Simulation summary

With PBEsol, we obtain for an Al_Ga center in GaPd2RhSc4 (space group R-3m) (1 in every 4 substituted) an electronic DOS in a window of about ±0.4 eV centered on the Fermi energy of 0.644 states/eV per atom. Calculations on a Zn_Al center (site 2 of 3) in Al3Ga3ScN7 (space group Cm) (1 in every 9 substituted) with SOGGA yield a total spin magnetic moment of the cell of 0.984 μB and a max. atomic spin moment ms of 0.190 μB. Calculations on a (100)-oriented surface of Ga2Ni5Fe (space group I4/mmm) (3.7 Å thin film) with PBEsol yield a max. atomic spin moment ms of 3.011 μB. With r2SCAN, we obtain for ordered Hg0.5Mg0.5Se (space group I-42d) a volume of 27.9 A^3/atom.